First-principles data

Q: What does GGA-PBEsol give for NaGaTe2 (I-42d)?
A: The formation enthalpy is -0.5 eV/atom.

Task: estimate the GGA-PBEsol result for LaAuAl3 (I4mm).
Answer: formation enthalpy -0.7 eV/atom

Q: What does PBE+D3 give for a neutral Se interstitial in Cd2Zn3S4Se (R3m) (40-atom cell, from the pure elements) (remark: doubtful: it includes the strain energy of another functional's geometry)?
A: The formation energy is 1.6 eV.

Task: estimate the revPBE result for Pt_Cu in L12 Au₃Cu (1 in 8) (remark: doubtful: it includes the strain energy of another functional's geometry).
Answer: substitutional energy 0.3 eV

Q: What does mBJ give for Sb substituting for Te (next to 3 Cd and 1 Mg) in CdMgTe2 (P3m1) (under +1.6% of biaxial strain in the (0001) plane, 1 in 18)?
A: The net magnetic moment of the simulation cell (spin only) is 1 Bohr magnetons and the largest local magnetic moment (spin contribution) is 0.210 Bohr magnetons.

Measurements on CuSbS2 (Pnma) find an ionisation energy of 4.98 eV (thermally treated, after in vacuo surface cleaning, residual Na and oxide, XPS).
Q: What does GGA-PBEsol give for the (100) surface of chalcostibite CuSbS2 (Pnma) (12.0 Å film)?
A: The ionization potential (IP) is 5.1 eV.

Q: What does GGA-PBE give for Sr₂PbMgNb₂O₉ (P3̄m1, #164) (remark: doubtful)?
A: The harmonic mean of the directional hole effective masses is 1.445 m₀.

Task: estimate the GGA-PBEsol result for the (112̄0) facet of TiTaC₂ (R3̄m, #166) (7.7 Å film).
Answer: calculated band gap 0.0 eV